crystal & symmetry & case & method & p-type power factor anisotropy at 300 K (AMSET, best-axis peak over worst-axis value at the same doping) & p-type zT_max at 300 K for an assumed κ_lat & DP constant for holes [eV] & ε∞ (AMSET input) \\
\hline
InSb2S4I & C2/m & temperature: 300, carriers: holes, doping: 19 & r2SCAN meta-GGA & 2.7 & 0.29 & 2.5 & 8.9 \\